First-principles data

Compound, Case, Functional, Remark, Result
"Sc-terminated CrB-type ScSi(010) with a flat, clean surface", "cut with its top layer 0.58 Å above the next (Si) layer, primitive surface cell", PBEsol + Boltzmann transport, the same calculation in r2SCAN missed its lab check on pure metals, "degree of diffuse electron scattering, 1 - p (0 when purely specular) 0.038; resistivity size-effect coefficient per surface, Δρ × t, thick-film limit, average over current directions 1.28 μΩ cm nm; one surface's contribution to (ρ − ρ_0)d in a thick film with current along [001] 1.35 μΩ cm nm; one surface's contribution to (ρ − ρ_0)d in a thick film with current along [100] 1.20 μΩ cm nm; surface diffuseness 1 − p of the unrelaxed structure (0 = fully specular) 0.034; resistivity increase due to surface scattering times film thickness, per surface, for thick films with specularity set to zero 33.87 μΩ cm nm"
Si–Si oxidation reaction between the HO2⁻ anion and the SiH2(OH)–SiH2F molecular cluster model of silicon in water, "3 further explicit waters, etchant at 1 mol/L, multistep oxidation", ωB97M-V/SMD//B3LYP-D4, this method missed its lab check, "Gibbs free energy of association of the separated reactants into the reactant complex at 25 °C -18.8 kJ mol⁻¹; free energy of TS1 with respect to the isolated reactants at 25 °C (Si–O formation with 2 H transfers) 3.0 kJ mol⁻¹; Gibbs free energy of the intermediate (bond intact) relative to the separated reactants at 25 °C -37.5 kJ mol⁻¹; ΔG(TS2) vs. separated reactants (Si–O forming, Si–Si and O–O breaking, 3 H transfers, 25 °C) -9.7 kJ mol⁻¹; Gibbs free energy of the product complex relative to the separated reactants at 25 °C -600.4 kJ mol⁻¹"